According to r2SCAN+rVV10, a single W adatom on Mo(110) with Si in a quarter of its top layer (remark: the added element's arrangement is assumed) has a shortest distance to an Mo atom at the transition state of the lowest-barrier hop of 2.33 angstrom, a hTS of the easiest hop (zero at the clean surface's outermost atom) of 1.79 angstrom, a Bader charge in the transition state (TS) of the easiest hop of -0.09 e and an unsigned Hirshfeld spin moment of the adatom in the transition state for the easiest hop of 0.26 μ_B.